Computed values

We ran r²SCAN on hexagonal WC (space group P6_3/mmc) (spin-unpolarized) and found that its calculated band gap is 0.0 eV. In the lab, WC (P-6m2) shows a band gap of 0 eV (a metal, no gap).